{"formula": "Hf2TiCN2", "sg": "P3m1", "case": "F substituting for C, 1 in 4", "xc": "vdW-DF2", "remark": "doubtful: it includes the strain energy of another functional's geometry", "substitutional energy [eV]": -1.7}
{"formula": "GeSc2Te4", "sg": "I-4m2", "case": "aluminum substituting for germanium, 1 out of 5", "xc": "GGA-PBEsol", "substitutional energy [eV]": -0.1}
{"formula": "TlSe-type InTlSe2", "case": "tin substituting for indium, 1 out of 8", "xc": "DFT-LDA", "substitutional energy [eV]": 1.0}
{"formula": "GaAlPAs", "sg": "R3m", "case": "Sn substituting for Al, 1 in 7", "xc": "MACE-MPA-0 (machine-learned potential)", "substitutional energy [eV]": 1.0}
{"formula": "InZr2C MAX phase", "case": "zinc substituting for indium, 1 out of 8", "xc": "GGA-PBEsol", "substitutional energy [eV]": 1.0}
{"formula": "SnBi2ZnO6", "sg": "R3", "case": "titanium substituting for bismuth (site 2 of 2), 1 out of 8", "xc": "GGA-PBEsol", "substitutional energy [eV]": -2.9}
{"formula": "ZnBe3O4", "sg": "Amm2", "case": "nitrogen substituting for oxygen (next to 4 Be), 1 out of 16", "xc": "GGA-PBE", "substitutional energy [eV]": 5.6}
{"formula": "In3GaSe3S", "sg": "P3m1", "case": "Cd substituting for In (site 1 of 3), under +3% of biaxial strain in the (0001) plane (on the ordered crystal's own axes), 1 in 12", "xc": "PBE+D3(BJ)", "substitutional energy [eV]": 0.8}